Computed values

tetragonal Sr-Au-Zn-Al compound Sr2Au3Zn4Al (P-4m2), neutral V(Sr) center, relative to the pure elements, supercell of 30 atoms by HSE06 (remark: doubtful: it includes the strain energy of another functional's geometry) => formation energy E_f 2.66 eV
tetragonal NiSe2 (nickel diselenide) (I41/amd), Pt(Ni) center, site fraction 1/8 by PBEsol => unit cell dimension a 6.956 angstrom, cell length c 9.813 angstrom, ⟨d⟩ from the doped site to its 6 NNs 2.484 angstrom, relative change in mean atomic volume 3.425 %
Cu3Si (P63/mmc), (0001) surface, 8.1 Å film by r2SCAN+D4 => γ_surf 1.50 J m-2
V3WCr (C2/m), (001) surface, 11.7 Å film by r2SCAN => γ_surf 3.11 J m-2
Fe3CoNi4 (R3m), Cu substituting for Ni (site 3 of 4), 25% Cu by r2SCAN => D(E) averaged from about 0.4 eV below to about 0.4 eV above E_F 0.778 states/eV per atom, spin polarization ratio near the Fermi energy -64.62 %, total spin magnetic moment of the cell 11.81 Bohr magnetons, largest atomic spin magnetic moment 2.803 Bohr magnetons
monoclinic Al2Ga6P3As5 (Pm), neutral As(Al) center (site 2 of 2), 32-site supercell by r2SCAN => average outward breathing displacement of the defect's nearest neighbours 0.137 angstrom, maximum host-atom displacement Δr_max 0.248 angstrom
Ag6CuPt7 (Amm2) by MACE-MPA-0 (machine-learned potential) => E_form -0.02 eV per atom
orthorhombic NbPtB (niobium platinum boride) (Cmcm), neutral V(B) center, relative to the pure elements, supercell of 30 atoms by SevenNet-l3i5 (machine-learned potential) => formation energy E_f 1.83 eV
HfZrCoSi2 (C2/m), (010) surface, 3.8 Å film by BEEF-vdW => work function 4.46 eV
tetragonal Ta-W compound TaW2 (I4/mmm) by r2SCAN => unit cell dimension a 3.198 angstrom, cell length c 9.671 angstrom
Nb5Te4 (I4/m), Rh substituting for Nb (12-fold site), 1 in 15 by SevenNet-l3i5 (machine-learned potential) (remark: doubtful) => ΔE_sub -0.11 eV
tetragonal Ti-In-Ga compound Ti5In4Ga (P4/mmm), (101) surface, slab thickness = 11.6 Å by HSE06 => calculated energy gap 0.00 eV
FrPbBi (Imm2), (100) surface, 10.3 Å film by HSE12 => valence band maximum below the vacuum level 3.54 eV
orthorhombic Sc-Au-Ga compound Sc6Au5Ga (Cmmm), (010) surface, slab thickness = 21.4 Å by r2SCAN => mean nearest-neighbour distance 2.840 angstrom, z_max − z_min of the slab's atomic positions 19.18 angstrom, shortest nearest-neighbor distance 2.762 angstrom
Mg3Zn2In, (110) film, about 9 Å thick (on the ordered crystal's own axes), with Li for the outermost Mg by HSE06 => work function 3.66 eV
tetragonal CdRaSbF (P4/nmm), neutral Ra(Cd) center, 32-site supercell by DD-RSH-CAM => calculated widest band gap in the vicinity of the Fermi level 1.297 eV, calculated energy separation between the highest filled and lowest empty states 1.297 eV
orthorhombic Mo-Pt compound MoPt3 (Pmmm), (110) surface, slab thickness = 4.5 Å by HSE06 (remark: doubtful: it includes the strain energy of another functional's geometry) => γ_surf 1.86 J m-2
orthorhombic Pd-Mn-Pt-Ni compound Pd3MnPtNi7 (Pmm2) by PBEsol+DMFT => maximum dynamically screened moment of a d shell in the paramagnetic state 3.765 Bohr magnetons, largest unscreened (instantaneous) d-shell local moment 3.890 Bohr magnetons
tetragonal YbRu2P2 (ytterbium ruthenium phosphide) (I4/mmm), neutral P(Ru) center, 25-site supercell by HSE12 => D(E) averaged from about 0.4 eV below to about 0.4 eV above E_F 0.260 states/eV per atom
AlZr3C2 MAX phase (P63/mmc), Ti(Zr) center (3-fold site), site fraction 1/24 by r2SCAN => ΔE_sub 0.13 eV
rhombohedral SnAg2GeBr6 (R3), I(Br) center (site 1 of 2), site fraction 1/18 by r2SCAN => unit cell dimension a 7.406 angstrom, cell length c 20.60 angstrom, ⟨d⟩ from the doped site to its 4 NNs 3.085 angstrom, relative change in mean atomic volume 0.848 %
tetragonal La-Au compound LaAu4 (I4/mmm) by PET-OMat-S (machine-learned potential) => incompressibility 95 GPa
tetragonal Ra2SH2 (I4/mmm) by PBEsol => C44 11.25 GPa, Poisson's ratio (Hill) 0.312, aggregate compressional wave velocity V_P 2.978 km/s, polycrystalline shear wave velocity 1.558 km/s, Debye temperature from elastic constants 180.0 K
YPt2Si (Pnma) by r2SCAN => calculated energy gap 0.00 eV